Be3CdS2Te2 [Pm]; PET-MAD-S 1.6 (machine-learned potential); formation energy: -0.7 eV per atom
PtSn2NbS8 [P2/m]; rVV10; formation energy: -0.6 eV per atom
PbGeSi4 [P3m1]; MS2 (remark: doubtful: it includes the strain energy of another functional's geometry); formation energy: 0.3 eV per atom
Al3As2Bi [Imm2]; MACE-MPA-0+D3(BJ) (machine-learned potential); formation energy: -0.2 eV per atom
CuIrW2 [Cmmm]; DFT-HSE06 (remark: doubtful: it includes the strain energy of another functional's geometry); formation energy: 0.1 eV per atom
CuNiO2 [Pmmm]; DFT-PBEsol (remark: doubtful); formation energy: -0.6 eV per atom
SrPbF6 (strontium hexafluoroplumbate) [R-3]; DFT-r2SCAN; formation energy: -2.9 eV per atom
Zr2CN [P3m1]; r2SCAN+SOC; formation energy: -1.5 eV per atom